Simulation summary

CdI2-type HfTe2, 300 K | r²SCAN+rVV10 | median speed of heat-carrying phonons along the lowest-κ direction: 0.98 km s⁻¹ | median τ of heat-carrying phonons along the direction of lowest κ: 87 ps
Ba2GeAs2 (space group P2_1/c, #14), 300 K | r²SCAN+rVV10 | lattice thermal conductivity along the a axis: 1.7 W/m-K | κ_lat (b axis): 1.8 W/m-K | LTC along the c-axis: 1.8 W/m-K
Cu2CdSiSe3S (space group Cm, #8), conduction electrons | r²SCAN with spin–orbit coupling (remark: The undoped crystal's own electrons and holes change the coefficient by 10 μV/K or more up to 10¹⁸ per cm³ at 900 K, and the second set's often at heavier doping and lower temperature too. Those values hang on the gap, and on giving electrons and holes the same relaxation time. r2SCAN usually makes a gap too narrow. HSE06 gives these bands a gap of 1.64 eV) | thermoelectric power (TEP) at 300 K with doping of 1e+18 per cubic centimetre: -246 μV/K | thermoelectric power (TEP) at 300 K with doping of 1e+19 per cubic centimetre: -91 μV/K | thermoelectric power (TEP) at 300 K with doping of 1e+20 per cubic centimetre: -26 μV/K
Mg3HgSe4 (space group P-43m), holes | HSE06 with spin–orbit coupling | thermoelectric power (TEP) at 900 K with doping of 1e+18 per cubic centimetre: 744 μV/K | thermoelectric power (TEP) at 900 K with doping of 1e+19 per cubic centimetre: 546 μV/K | thermoelectric power (TEP) at 900 K with doping of 1e+20 per cubic centimetre: 350 μV/K | thermoelectric power (TEP) at 900 K with doping of 1e+21 per cubic centimetre: 173 μV/K
Y3GaO6 (space group Cmc2_1, #36), 300 K | DFT-r2SCAN | cubic anharmonic force as a percentage of the harmonic force at classical thermal displacements: 16 | 4ph percentage of the scattering rate of heat-carrying modes: 5 | 100 × κC/(κP + κC): 8
PrSc3(BO3)4 (space group C2/c), at 600 K | DFT-r2SCAN | lattice thermal conductivity (kL): 2.0 W/m-K | κL (isotopically pure): 2.1 W/m-K | κph with boundary scattering for 100 nm grains: 2.0 W/m-K | lattice thermal diffusivity αL: 0.64 mm²/s | heat capacity at constant volume (Cv): 3.18 MJ/(m³ K) | heat-capacity-weighted phonon–phonon linewidth in per cent of frequency: 4.3
CoSnF6 (space group R-3, #148), 600 K | r²SCAN+U | median free path ℓ of the phonons that carry heat: 7.2 nm | median vg of heat-carrying phonons: 2.8 km s⁻¹ | median τ of heat-carrying phonons: 2.6 ps
CaIrF6 (space group R-3, #148) | DFT-r2SCAN | vibrational free energy at 50 K: 49 meV per atom | vibrational free energy at 100 K: 45 meV per atom | vibrational free energy at 200 K: 30 meV per atom | vibrational free energy at 298 K: 6 meV per atom | vibrational free energy at 600 K: -108 meV per atom | vibrational free energy at 1000 K: -316 meV per atom